{"formula": "(0001) face of beta-Si₃N₄ bearing 6.0 NH₂ and 6.0 NH species per square nanometre", "case": "N atom (in C8H21N3Ta; bonded to 2 C and Ta) of the adsorbed product of the step N-Ta(NtBu)(NEt2)2* + NH3 → N-Ta(NtBu)(NH2)(NEt2)* + HNEt2 (earlier: Ta(NtBu)(NEt2)3 binds at N-H and loses NEt2 as HNEt2), adsorbate coverage of 0.67 per nm²", "xc": "r2SCAN+rVV10", "remark": "the product may have lower forms", "minimum bond distance r_min(N–C) [Å]": 1.45, "max. N-C bond distance [Å]": 1.46, "d_N-Ta [Å]": 1.98, "height h above the top non-H atom of the adsorbate-free slab [Å]": 2.5}
{"formula": "ordered Hf₀.₅Zr₀.₅O₂", "sg": "Pc, #7", "case": "O-site S, O site, CN = 1 Hf + 2 Zr, ⟨d⟩ = 2.11 Å, M = 0 μB (q = 0) and 1 μB (q = -1), metastable geometry for q = 0", "xc": "DD-r2SCAN", "remark": "from an extrapolated curve; such values missed their lab check", "structural relaxation energy of the q = -1 state from the atomic positions of the q = 0 state [eV]": 0.64, "mean number of phonons emitted (Huang–Rhys factor) on relaxing in charge state -1 from the charge 0 geometry": 15}
{"formula": "amorphous In-Ga-Zn-O (In:Ga:Zn = 2:1:1)", "case": "In atom (bonded to 6 O; 3.07 Å from the defect) at interstitial H (charge -1; as H on metal; nearest metals Ga at 1.6 Å, In at 2.6 Å, Ga at 2.7 Å, Zn at 2.7 Å and Ga at 2.8 Å)", "xc": "HSE06 on r2SCAN geometries", "remark": "such values missed their lab check, which had only other elements; a learned potential made the glass; usually not the lowest form at this charge", "¹¹⁵In NMR quadrupolar coupling parameter C_Q [MHz]": 102}
{"formula": "monoclinic HfO2", "sg": "P21/c", "case": "Lu on Hf's site next to W on Hf's site, charge 0, spin 1/2, about C1 symmetry, nucleus: Lu with 7 O at 2.14 to 2.33 Å, part of the defect, 3.3 Å from the atom with the most spin", "xc": "DD-PBE0 on HSE06 geometries", "remark": "the isotropic part lacks core polarization", "Fermi contact hyperfine coupling of ¹⁷⁵Lu [MHz]": 31.0, "anisotropic ¹⁷⁵Lu hyperfine constant b (A∥ = a + 2b) [MHz]": 1.57}
{"formula": "zircon-type ZrSiO₄", "case": "O-site F, spin-polarized, total moment 0 μB at charge state +1 and 1 μB at charge state 0", "xc": "HISS", "remark": "one charge is never the lowest (negative U); such values missed their lab check", "vertical optical ionization energy, electron to the conduction band, initial charge state 0 [eV]": 2.14, "vertical emission energy for radiative hole capture at charge state 0 [eV]": 5.27}
{"formula": "amorphous In-Ga-Zn-O (In:Ga:Zn = 2:1:3)", "case": "O atom (bonded to 2 Ga and 1 Zn; 3.88 Å from the defect) at interstitial H (charge -1; as H on metal; nearest metals Ga at 1.6 Å, In at 2.1 Å, In at 2.9 Å, Zn at 3.4 Å and Ga at 3.7 Å)", "xc": "r2SCAN meta-GGA", "remark": "such values missed their lab check; a learned potential made the glass; usually not the lowest form at this charge; includes a lasting rearrangement of the glass", "oxygen-17 quadrupolar coupling C_Q [MHz]": 4.78, "asymmetry parameter η of the electric field gradient tensor": 0.47}
{"formula": "ZnTe (zinc telluride)", "case": "Zn-site Mg, uncharged", "xc": "PBEsol (partly with r2SCAN force constants) + T-matrix and Boltzmann transport", "remark": "the same calculation in r2SCAN missed its lab check; the change in the bonds probably reaches beyond the atoms calculated", "lattice contribution to the thermal conductivity at room temperature with 1 × 10¹⁷ defects per cm³ [W/m·K]": 21.6, "lattice component of the thermal conductivity at room temperature with 1 × 10¹⁸ defects per cm³ [W/m·K]": 21.6, "lattice thermal conductivity (LTC) with 1 × 10^19 defects/cm^3 at room temperature [W/m·K]": 21.1, "κph (T = 300 K, N_def = 1 × 10²⁰ cm⁻³) [W/m·K]": 17.7, "kL (300 K, defect conc. 1e21 cm⁻³) [W/m·K]": 8.88}
{"formula": "MoC", "sg": "P-6m2", "case": "V migration by the vacancy mechanism, on Mo's site, paired with a vacancy of Mo", "xc": "r2SCAN meta-GGA", "net atomic charge of V from Bader analysis, lowest-energy state [e]": 1.50, "magnetic moment of V in the lowest-energy state [μB]": 0, "ΔV_rel (ground state) [Å³]": -4.2, "shortest V-C distance in the lowest-energy state [Å]": 2.14}